DFT results

Calculations on the neutral H$_{\mathrm{i}}$ defect in Sr$_{3}$CuSn$_{3}$ in P-1, triclinic (28 atoms/cell) with DFT-r2SCAN yield a largest shift of a host atom of 0.238 Å.
Calculations on a neutral C interstitial in Hf4ZrCN4 in I4mm (50-atom cell) with DFT-r2SCAN yield a largest shift of a host atom of 1.441 Å.
With DFT-r2SCAN, we obtain for the neutral O$_{\mathrm{i}}$ defect in Co$_{2}$PtNi in P4/mmm, tetragonal (32 atoms/cell) a largest shift of a host atom of 0.195 Å.
With r2SCAN+D3(BJ), we obtain for the neutral Hf$_{\mathrm{i}}$ defect in ordered HfS$_{1.25}$Te$_{0.75}$ in Pm, monoclinic (24 atoms/cell) a largest shift of a host atom of 0.180 Å.
With DFT-r2SCAN, we obtain for the neutral C$_{\mathrm{i}}$ defect in Ti$_{3}$HfCN$_{3}$ in Amm2, orthorhombic (32 atoms/cell) a largest shift of a host atom of 0.878 Å.
With DFT-r2SCAN, we obtain for the neutral O$_{\mathrm{i}}$ defect in CaPtZnAl$_{2}$ in I4mm, tetragonal (25 atoms/cell) a largest shift of a host atom of 0.146 Å.
Calculations on the neutral N$_{\mathrm{i}}$ defect in MgAu$_{6}$Zn$_{5}$ in C2/m, monoclinic (24 atoms/cell) with DFT-r2SCAN yield a largest shift of a host atom of 0.503 Å.
Calculations on the neutral B$_{\mathrm{i}}$ defect in Pt$_{8}$Ag in I4/mmm, tetragonal (27 atoms/cell) with DFT-r2SCAN yield a largest shift of a host atom of 0.283 Å.
Calculations on the neutral Ga$_{\mathrm{i}}$ defect in Y$_{4}$PtGa$_{3}$ in Cm, monoclinic (32 atoms/cell) with DFT-r2SCAN (remark: doubtful: the result may have an error that comes from the set-up or the analysis) yield a largest shift of a host atom of 2.888 Å.
With DFT-r2SCAN, we obtain for a neutral P interstitial in In5GaP5As in Pmm2 (24-atom cell) a largest shift of a host atom of 0.955 Å.
Calculations on the neutral Zn$_{\mathrm{i}}$ defect in Ag$_{6}$ZnGa in P4/mmm, tetragonal (32 atoms/cell) with DFT-r2SCAN yield a largest shift of a host atom of 1.113 Å.
With DFT-r2SCAN, we obtain for the neutral Li$_{\mathrm{i}}$ defect in ordered Sc$_{0.625}$In$_{0.375}$N in Amm2, orthorhombic (32 atoms/cell) a largest shift of a host atom of 0.269 Å.
Calculations on the neutral Li$_{\mathrm{i}}$ defect in beta-indium monoselenide in P6$_{3}$/mmc, hexagonal (32 atoms/cell) with r2SCAN+D3(BJ) yield a largest shift of a host atom of 0.076 Å.
With DFT-r2SCAN, we obtain for a neutral La vacancy (site 1 of 5) in La12Y3In in P4/mmm (32-atom cell) (remark: doubtful: the cells may differ in a second way, such as a distortion that only some of them made, so their differences needn't come from the stated change) a largest shift of a host atom of 1.108 Å.
Calculations on the neutral C$_{\mathrm{i}}$ defect in Hf$_{5}$Ge$_{3}$N in P6$_{3}$/mcm, hexagonal (36 atoms/cell) with DFT-r2SCAN yield a largest shift of a host atom of 0.612 Å.
With DFT-r2SCAN, we obtain for a neutral Cl interstitial in KNiRhCl6 in P312 (27-atom cell) a largest shift of a host atom of 0.215 Å.
Calculations on the neutral Li$_{\mathrm{i}}$ defect in rock-salt cerium nitride (32 atoms/cell) with DFT-PBEsol yield a largest shift of a host atom of 0.211 Å.
With DFT-r2SCAN, we obtain for a neutral O interstitial in AgInGeO4 in I-4 (28-atom cell) a largest shift of a host atom of 0.999 Å.
Calculations on a neutral H interstitial in YRhGe in Pnma (24-atom cell) with DFT-r2SCAN yield a largest shift of a host atom of 0.102 Å.
Calculations on the neutral N$_{\mathrm{i}}$ defect in LaRuPd$_{2}$Al$_{4}$ in R-3m, rhombohedral (32 atoms/cell) with DFT-r2SCAN yield a largest shift of a host atom of 0.165 Å.
Calculations on the neutral V$_{\mathrm{Pd}}$ defect in Ba$_{5}$Pd$_{2}$Au in Fmmm, orthorhombic (32 atoms/cell) with DFT-r2SCAN yield a largest shift of a host atom of 0.124 Å.
With DFT-r2SCAN, we obtain for the neutral H$_{\mathrm{i}}$ defect in NbCuSe$_{2}$ in P6$_{3}$mc, hexagonal (32 atoms/cell) a largest shift of a host atom of 0.057 Å.
With DFT-r2SCAN, we obtain for the neutral Ba$_{\mathrm{i}}$ defect in ordered Ba$_{0.5}$Ca$_{0.5}$Pd$_{5}$ in Pmmm, orthorhombic (24 atoms/cell) a largest shift of a host atom of 0.765 Å.
With DFT-r2SCAN, we obtain for a neutral In interstitial in Cu4In3GaO8 in P2/m (32-atom cell) a largest shift of a host atom of 0.659 Å.